First-principles data

O absorbed interstitially just under the (10-10) surface of Ru, weakest-bound of 7 O_ads per cell (10.1 nm⁻²) taken to its lowest-energy O_sub site ≤ 2.15 Å deep, the rest remaining O_ads by r2SCAN+rVV10 on rescaled rev-vdW-DF2 geometries (remark: the same calculation in rev-vdW-DF2 missed its lab check on pure metals) => energy relative to adsorbed O 2.42 eV
subsurface interstitial O under the N-terminated ε-TaN(10-11) surface, 8 O adatoms per cell (9.5 nm⁻²), the most weakly bound one moved to its preferred site between 2.15 and 4.3 Å deep while the rest remain adsorbed by BEEF-vdW on rescaled rev-vdW-DF2 geometries (remark: the same calculation in rev-vdW-DF2 missed its lab check on pure metals; the layer reconstructs the surface, and other reconstructions may be lower; a whole plane shifted sideways, so it may depend on the slab's size; metastable, as a structure with a displaced host atom lies lower; reference state: metastable, as a structure with a displaced host atom lies lower) => energy relative to adsorbed O 1.78 eV
subsurface interstitial O under the Si-terminated PtSi(011) surface, axes b < a < c, 1.3 O atoms/nm², most stable site up to 2.37 Å deep by RPBE on rescaled rev-vdW-DF2 geometries (remark: the same calculation in rev-vdW-DF2 missed its lab check on pure metals; metastable, as a structure with a displaced host atom lies lower; reference state: metastable, as a structure with a displaced host atom lies lower) => energy relative to adsorbed O 1.78 eV
interstitial O in the subsurface of Co/Si-terminated CoSi2(110), weakest-bound of 8 O_ads per cell (9.9 nm⁻²) taken to its lowest-energy O_sub site ≤ 2.15 Å deep, the rest remaining O_ads by rev-vdW-DF2 (remark: this method missed its lab check on pure metals; metastable, as a structure with a displaced host atom lies lower) => energy relative to adsorbed O 0.92 eV